Crystal & Space group & Method & Remark & Mixing enthalpy with respect to R-3m Sr$_2$SeBr$_2$ and R-3m Sr$_2$SBr$_2$ [meV/atom] \\
\hline
Sr4SeSBr4 & C2/m & LDA & doubtful: it includes the strain energy of another functional's geometry & 2.212 \\